Calculated properties

| crystal | space group | system | theory | remark | energy of substitution [eV] |
|---|---|---|---|---|---|
| NbTi3O8 | Cm | F substituting for O (site 3 of 8), 1 in 24 | HSE06 hybrid DFT | doubtful: it includes the strain energy of another functional's geometry | 0.84 |